At the optB88-vdW level, InNb3 (P4/mmm, #123) shows a density of states within about 0.4 eV of the Fermi energy of 0.692 states/eV per atom. At the r2SCAN+D3(BJ) level, the (100) face of Mg2SSe4Zn3 (Imm2, #44) (film thickness 8.0 Å) (remark: doubtful: it includes the strain energy of another functional's geometry) shows a surface energy per unit area of 0.59 J m-2. At the r2SCAN meta-GGA level, Sn9SrY2 (P4/mmm, #123) shows a unit-cell parameter a of 4.777 Å and a c lattice constant of 14.02 Å. At the HSE06 hybrid DFT level, Pb substituting for In (next to 2 P and 2 S) in CuIn3P2S2 (P-4m2) (1 in 12) shows a calculated widest band gap in the vicinity of the Fermi level of 0.315 eV and a calculated gap between the highest occupied and lowest unoccupied levels of 0.000 eV.